Li4 Mn5 O10 (No. 12) by r2SCAN+U -> largest atomic moment 3.30 μB, magnetisation 0.00 T, size of the spin polarisation at Fermi level 0.0 %, lead of parallel spins over the best other order -27 meV per magnetic atom
Al1 Eu1 H1 O2 (No. 123) by DFT (r2SCAN) -> largest atomic moment 6.78 μB, magnetisation 1.56 T, size of the spin polarisation at Fermi level 100 %, lead of parallel spins over the best other order 8 meV per magnetic atom
Co3 Pd14 Rb2 (No. 166) by DFT (r2SCAN) -> largest atomic moment 2.38 μB, magnetisation 0.36 T, size of the spin polarisation at Fermi level 55 %, lead of parallel spins over the best other order 57 meV per magnetic atom
Cu1 F2 O2 Sr2 (No. 139) by DFT (r2SCAN) -> largest atomic moment 0.47 μB, magnetisation 0.00 T, lead of parallel spins over the best other order -33 meV per magnetic atom
Br1 La5 Sn3 (No. 193) by DFT (PBE) -> largest atomic moment 0.22 μB, magnetisation 0.07 T, size of the spin polarisation at Fermi level 25 %, lead of parallel spins over the best other order 7 meV per magnetic atom
Sc4OsCl5 (C2/m) by DFT (r2SCAN) -> largest atomic moment 0.12 μB, magnetisation 0.00 T, size of the spin polarisation at Fermi level 0.0 %, lead of parallel spins over the best other order 2 meV per magnetic atom
K2NiF5 (P4/mmm) by DFT (r2SCAN) (remark: the magnetic order is undecided) -> largest atomic moment 0.80 μB, magnetisation 0.00 T
Br4 Fe1 Na2 (No. 65) by r2SCAN+U -> largest atomic moment 3.68 μB, magnetisation 0.00 T, lead of parallel spins over the best other order -1 meV per magnetic atom
Bi1 Co1 O6 Ra2 (No. 12) by r2SCAN+U -> largest atomic moment 2.83 μB, magnetisation 0.00 T, lead of parallel spins over the best other order -70 meV per magnetic atom
Co6 Ga5 Ge2 (No. 166) by DFT (r2SCAN) -> largest atomic moment 0.89 μB, magnetisation 0.00 T, size of the spin polarisation at Fermi level 0.0 %, lead of parallel spins over the best other order -1 meV per magnetic atom
O7 Sr2 U2 (No. 6) by r2SCAN+U -> largest atomic moment 0.85 μB, magnetisation 0.00 T, lead of parallel spins over the best other order -1 meV per magnetic atom
Cr1 S2 Ti1 (No. 11) by DFT (r2SCAN) -> largest atomic moment 3.35 μB, magnetisation 0.00 T, size of the spin polarisation at Fermi level 0.0 %
B6 Co21 W2 (No. 225) by DFT (r2SCAN) (remark: the magnetic order is undecided) -> largest atomic moment 2.12 μB, magnetisation 1.02 T, size of the spin polarisation at Fermi level 43 %
Cl1 Mn1 S1 (No. 59) by DFT (PBE) -> largest atomic moment 3.28 μB, magnetisation 0.00 T, size of the spin polarisation at Fermi level 0.0 %, lead of parallel spins over the best other order -76 meV per magnetic atom
Gd1 Mg3 (No. 225) by DFT (r2SCAN) -> largest atomic moment 7.43 μB, magnetisation 0.00 T, size of the spin polarisation at Fermi level 0.0 %, lead of parallel spins over the best other order -91 meV per magnetic atom
Br12 V2 W1 (No. 162) by r2SCAN+U+rVV10 (remark: the magnetic order is undecided) -> largest atomic moment 1.85 μB, magnetisation 0.11 T, lead of parallel spins over the best other order 0.0 meV per magnetic atom
Li1 Mn1 Ni2 O4 (No. 13) by r2SCAN+U -> largest atomic moment 3.44 μB, magnetisation 0.00 T, lead of parallel spins over the best other order -15 meV per magnetic atom
Co1 Cs2 O4 Si1 (No. 82) by DFT (r2SCAN) -> largest atomic moment 2.45 μB, magnetisation 0.00 T, lead of parallel spins over the best other order -2 meV per magnetic atom
Cr1 Cs1 F6 Na1 (No. 216) by r2SCAN+U (remark: the magnetic order is undecided) -> largest atomic moment 1.64 μB, magnetisation 0.15 T, lead of parallel spins over the best other order 0.0 meV per magnetic atom
Co1 Cr2 Li3 O6 (No. 12) by r2SCAN+U -> largest atomic moment 2.40 μB, magnetisation 0.00 T, lead of parallel spins over the best other order -41 meV per magnetic atom
Cl3 Li1 Pd1 (No. 161) by r2SCAN+rVV10 -> largest atomic moment 1.00 μB, magnetisation 0.00 T, lead of parallel spins over the best other order -177 meV per magnetic atom
Ca2 Cr1 F6 (No. 65) by DFT (PBE) -> largest atomic moment 1.50 μB, magnetisation 0.00 T, lead of parallel spins over the best other order -379 meV per magnetic atom
TiV2Al (Fm-3m) by DFT (PBE) -> largest atomic moment 1.65 μB, magnetisation 0.00 T, size of the spin polarisation at Fermi level 0.0 %, lead of parallel spins over the best other order -135 meV per magnetic atom
Cl3 Mn1 Rb1 (No. 221) by DFT (r2SCAN) -> largest atomic moment 4.39 μB, magnetisation 0.00 T, lead of parallel spins over the best other order -68 meV per magnetic atom; vs observed: Cl3 Mn1 Rb1 (phase not stated): ordered moment 4.2 μB (for Mn, 4.2 K, from (102) magnetic line, neutron diffraction)
Ge2 Mn4 Tm1 (No. 166) by DFT (r2SCAN) (remark: 4f moments left out) -> largest atomic moment 3.50 μB, magnetisation 0.00 T, size of the spin polarisation at Fermi level 0.0 %
Fe1 Na2 Ni1 O4 (No. 13) by r2SCAN+U -> largest atomic moment 3.96 μB, magnetisation 0.00 T, lead of parallel spins over the best other order -24 meV per magnetic atom
Cd2 Co1 Fe1 O6 (No. 14) by r2SCAN+U -> largest atomic moment 3.11 μB, magnetisation 0.78 T, lead of parallel spins over the best other order 8 meV per magnetic atom
Sc3UZrS5 (R3m) by r2SCAN+rVV10 (remark: the magnetic order is undecided) -> largest atomic moment 2.16 μB, magnetisation 0.16 T, size of the spin polarisation at Fermi level 29 %, lead of parallel spins over the best other order 3 meV per magnetic atom
Cr1 F6 Mn1 Na1 (No. 150) by r2SCAN+U (remark: the magnetic order is undecided) -> largest atomic moment 4.27 μB, magnetisation 0.83 T, lead of parallel spins over the best other order 0.0 meV per magnetic atom; vs observed: Cr1 F6 Mn1 Na1 (phase not stated): saturation moment per atom 0.67 μB (4.2 K)
F4 Na1 Ni1 (No. 14) by r2SCAN+rVV10 (remark: the magnetic order is undecided) -> largest atomic moment 0.90 μB
MgV2Te3 (Cmc21) by r2SCAN+rVV10 -> largest atomic moment 2.59 μB, magnetisation 0.00 T, lead of parallel spins over the best other order -66 meV per magnetic atom
FeAu3F6 (P-31m) by r2SCAN+U -> largest atomic moment 4.04 μB, magnetisation 0.00 T, lead of parallel spins over the best other order -19 meV per magnetic atom